DFT results

1. Zn2Au2O3 in P2_1/c: r2SCAN meta-GGA volume per atom 13.4 Å³ per atom
2. Ta2MoN5 in P321: r2SCAN meta-GGA volume per atom 11.6 Å³ per atom
3. Ag3RuCl6 in C2: r²SCAN+rVV10 volume per atom 22.5 Å³ per atom
4. K2CaY2Te5 in R3m: r²SCAN+rVV10 volume per atom 34.7 Å³ per atom
5. MgIrO3 in R-3: r2SCAN meta-GGA volume per atom 10.6 Å³ per atom
6. Nb3SbS6 in P-1: r²SCAN+rVV10 volume per atom 20.9 Å³ per atom
7. WAl2As4 in I-4: r²SCAN+rVV10 volume per atom 23.9 Å³ per atom
8. NiPd8Be7 in Pm-3m: r2SCAN meta-GGA volume per atom 11.4 Å³ per atom
9. LiCo2Rh in P3m1: r2SCAN meta-GGA volume per atom 12.3 Å³ per atom
10. BaCrHfO6 in Pc: r2SCAN meta-GGA volume per atom 14.0 Å³ per atom
11. ordered Mg0.25Zn0.75S in Pmc2_1: r2SCAN meta-GGA volume per atom 21.1 Å³ per atom
12. ZrTaB2 in P21/m, no spin: r2SCAN meta-GGA volume per atom 12.3 Å³ per atom